Simulation summary

MoO2Cl2 adsorbed on a full inhibitor layer of pivalic acid (bound by tBuCOOH + NH2* → C5H9O2* + NH3; 3.4 per nm²) on amorphous Si3N4 with 4.3 NH2 and 4.3 NH per nm² (1.16 nm² cell, gas at 10 Pa) was studied in transition-state theory on HSE06-D3(BJ)//r²SCAN+rVV10 (remark: not checked against measurements; one patch of a glass that a learned potential made; the slab has a lower form; with estimated vibrations), where its log10 of the equilibrium fractional coverage by the intact molecule at 400 °C, ignoring reactions equals -10.4.

Within RPBE on r²SCAN+rVV10 geometries, an MFM capacitor at V = 0 (film: Pca21 Hf₀.₅Zr₀.₅O₂ (001), both electrodes: W (110)) (8 cation monolayers of ordered alloy strained -1% biaxially, misfit taken up by straining the bcc W, atomically abrupt interfaces, no domain walls, polarization referred to the cubic fluorite structure) (remark: not checked against measurements) is found to have an out-of-plane internal field E_int in the film (positive if parallel to the polarization) of 1.1 MV/cm.